indium monosulfide, 2D form, in-plane uniaxial ε = +1.6%, ⊥ shortest lattice translation by PBEsol -> energy relative to the unstrained cell 1.389 meV/atom, uniaxial stress, positive in tension 0.906 N/m
tellurium diiodide [P42/mnm], under 2 GPa pressure by HSE06@PBE -> calculated smallest direct gap 1.159 eV
ZrCu2Cd [Fm-3m] by PBEsol -> formation energy -0.2 eV/atom
MgCdCu4O6 [Cm] by CHGNet 0.3.0 (machine-learned potential) -> shear modulus (Hill average) 8.19 GPa, Young's modulus (Hill average) 24.00 GPa, Poisson's ratio (Hill average) 0.465, longitudinal speed of sound in a polycrystal 4.840 km/s, transverse speed of sound in a polycrystal 1.234 km/s, elastic Debye temperature 180.6 K
In2CO [P-6m2] by PBEsol -> elastic constant C33 212.4 GPa, elastic constant C44 65.84 GPa, Poisson's ratio (Hill average) 0.343, longitudinal speed of sound in a polycrystal 5.092 km/s, transverse speed of sound in a polycrystal 2.489 km/s, elastic Debye temperature 332.6 K
ordered In0.4Al0.6N [R-3m] by r2SCAN (remark: doubtful) -> hole mass (harmonic mean over directions) 0.709 m_e
ordered Sn0.1875Ge0.8125 [P3m1] by PBE -> lattice constant a 4.189 Å, lattice constant c 27.55 Å, density 5.156 g/cm³, mean distance to the nearest neighbour 2.533 Å
Al3PAs2 [P3m1], (11-20) plane strained biaxially by +1.5%, remaining dimensions unchanged by PET-MAD-S 1.6 (machine-learned potential) -> energy relative to the unstrained cell 5.357 meV/atom, mean in-plane stress, positive in tension 2.495 GPa
zincblende cadmium selenide by HSE06 -> calculated smallest direct gap 1.562 eV [observed: band gap = 1.7 eV (zincblende, 300 K)]
ordered Sn0.25Si0.25Ge0.5 [R3m], +1% (10-10) biaxial strain by LAK -> density of states within about 0.2 eV of the Fermi level 0.016 states/eV per atom
copper indium sulfide [R-3m] by PBEsol -> lowest optical phonon at the zone centre (negative if imaginary) 81.83 cm⁻¹
vanadium(III) oxybromide, 2D form, uniaxially strained by +1% along a shortest lattice vector by PBEsol -> magnetic moment 0.7 μB/atom